Computed values

We ran r²SCAN+rVV10 on rev-vdW-DF2 geometries on an ordered monolayer of the carboxylic acid C7H6O2 (R-COOH → RCOO* + H*, R = phenyl, H* on a surface anion) on bare tetragonal SrTiO3(001), SrO-ended (molecular coverage 2.2 nm⁻², 2 per periodic cell) (remark: this kind of calculation missed its lab check; such changes were mostly too negative) and found that its change in work function after coating, taken as the vacuum-level step with band bending neglected is 1.84 eV. When the surface reaction CH3CH2OH(ad) → CH3CH2O(ad) + H(ad) on ethylbenzene-modified Mo(110) (1.7 molecules nm⁻²) (1.75 nm² cell, PhEt: ethylbenzene) is calculated with rev-vdW-DF2 (remark: this method missed its lab check on clean surfaces' barriers; the search may have missed a lower arrangement of the layer; any barrier to entering the layer is left out), the TS energy vs. gas-phase reactant is -0.58 eV.